Computed values

Formula & Symmetry & System & Functional & Remark & Result \\
\hline
Au2InSn2Sb & R3m, #160 & - & HSE06 & - & DOS near EF (about ±0.4 eV) 0.340 states/eV per atom \\
YRh2Sn & I4/mmm, #139 & - & PBEsol & - & DOS near EF (about ±0.4 eV) 0.449 states/eV per atom \\
MgCoZn12 & C2/m, #12 & neutral antisite Co on the Zn sublattice (Co_{Zn}) (site 2 of 4), calculated in a cell of 28 atoms & r2SCAN & - & DOS near EF (about ±0.4 eV) 0.320 states/eV per atom \\
Rh2AgSe4 & I4_1/amd, #141 & neutral antisite Ag on the Rh sublattice (Ag_{Rh}), calculated in a cell of 28 atoms & PBEsol & - & DOS near EF (about ±0.4 eV) 0.538 states/eV per atom \\
Y4AgSeS2 & P2/m, #10 & S-site Te (Te_{S}) (site 2 of 2), 1 out of 8 & r2SCAN+SOC & - & DOS near EF (about ±0.4 eV) 0.508 states/eV per atom \\
Pd3SbO8 & R-3m & neutral O vacancy (next to 2 Pd and 1 Sb), 24-atom cell & r2SCAN & doubtful: the average over energy may be far from the value at the Fermi level itself, and can even change the other way & DOS near EF (about ±0.4 eV) 0.272 states/eV per atom \\
Ta5Se2 & - & neutral Ta monovacancy (V_{Ta}) (next to 14 Ta) in a sheet, calculated in a cell of 28 atoms & AM05 & - & DOS near EF (about ±0.4 eV) 0.735 states/eV per atom \\
Sr2AgCu3Sb4 & P-4m2, #115 & neutral antisite Cu on the Sb sublattice (Cu_{Sb}) (site 3 of 3), calculated in a cell of 40 atoms & r2SCAN+D4+SOC & - & DOS near EF (about ±0.4 eV) 0.283 states/eV per atom \\
LaCu2Al3 & P6/mmm, #191 & Cu-site Pd (Pd_{Cu}), 1 out of 18 & PBEsol & - & DOS near EF (about ±0.4 eV) 0.332 states/eV per atom \\
Sr2Lu2CP2 & P-6m2 & under -0.75% of biaxial strain in the (0001) plane (on the ordered crystal's own axes) & r2SCAN+rVV10 & - & DOS near EF (about ±0.4 eV) 0.218 states/eV per atom \\
WMo5N6 & R32, #155 & - & PBEsol & - & DOS near EF (about ±0.4 eV) 0.543 states/eV per atom \\
PdAu7 & Fm-3m & Ni substituting for Pd, 1 in 4 & HSE06 & - & DOS near EF (about ±0.4 eV) 0.240 states/eV per atom \\
Ba3Ti2InO9 & P-3m1, #164 & - & vdW-DF2 & - & DOS near EF (about ±0.4 eV) 0.588 states/eV per atom; degree of spin polarisation around EF -21.03 %; maximum local spin moment 0.163 Bohr magnetons \\
BaMnGa2Ge & P2/m & In substituting for Ga, 1 in 12 & r2SCAN & - & DOS near EF (about ±0.4 eV) 0.375 states/eV per atom \\
Mo12PtGe3 & Pmmm, #47 & Ge-site Ga (Ga_{Ge}) (site 2 of 2), 1 out of 6 & r2SCAN+SOC & - & DOS near EF (about ±0.4 eV) 0.509 states/eV per atom \\
WTi3C4 & I4/mmm, #139 & W-site Re (Re_{W}), 1 out of 4 & r2SCAN & - & DOS near EF (about ±0.4 eV) 0.272 states/eV per atom \\
PtIn2 & Fm-3m & Re substituting for In, 1 in 16 & LDA & - & DOS near EF (about ±0.4 eV) 0.478 states/eV per atom \\
La6As2SbP3 & C2/m, #12 & - & BEEF-vdW & - & DOS near EF (about ±0.4 eV) 0.168 states/eV per atom \\
Ta7Nb7V7C12P2 & P1, #1 & middle one of the dopant pairs & r2SCAN & - & DOS near EF (about ±0.4 eV) 0.501 states/eV per atom \\
RuIr2NiAl4 & P4mm & Ag substituting for Ir (14-fold site), 1 in 8 & MS-PBEl & - & DOS near EF (about ±0.4 eV) 0.294 states/eV per atom \\
Co2AuSn4 & R-3m, #166 & - & PBEsol & - & DOS near EF (about ±0.4 eV) 0.576 states/eV per atom \\
YRuCu & C2/m, #12 & Y-site Ca (Ca_{Y}), 1 out of 12 & HSE06 & - & DOS near EF (about ±0.4 eV) 0.433 states/eV per atom \\
MgSc2Al9 & P4/mmm, #123 & Sc-site W (W_{Sc}), 1 out of 8 & r2SCAN+SOC & - & DOS near EF (about ±0.4 eV) 0.375 states/eV per atom \\
D022 VAl3 & I4/mmm & Hf substituting for Al (site 2 of 2), 1 in 27 & MS1 & - & DOS near EF (about ±0.4 eV) 0.260 states/eV per atom \\